compound, space group, system, functional, remark, result
rhombohedral CdHgO₂, R3̄m, -, PBEsol, doubtful, ⟨dNN⟩ 2.053 Å
In2Te3, P21/m, on the lattice of Sc2Te3, r²SCAN, -, ⟨dNN⟩ 2.902 Å; average distance from the In site to its 6 nearest neighbors 2.976 Å
NbZrW, Imma, on the lattice of NbVW, r²SCAN, -, ⟨dNN⟩ 2.718 Å; average distance from the Zr site to its 6 nearest neighbors 2.575 Å
LuSi, Cmcm, on the lattice of ScSi, r²SCAN, -, ⟨dNN⟩ 2.588 Å; average distance from the Lu site to its 7 nearest neighbors 2.827 Å